According to RPBE ΔSCF on r²SCAN+rVV10 geometries, a surface Ta atom (bonded to H and 3 N, and to C and Si of the adsorbate; 0.1 Å above the adsorbate-free surface's top heavy atom) beside reacted SiMe3(NMe2) (split into C4H12NSi (on Ta), CH2 (on Ta) and H (on Ta)) on bare θ-TaN(0001), ending in Ta (1.12 nm⁻² coverage) (remark: its lab check passed, but had no case like this; the surface is metastable, as it has a lower form; other products may be lower) has a Ta 4f7/2 BE shift from the substrate signal of -0.73 eV.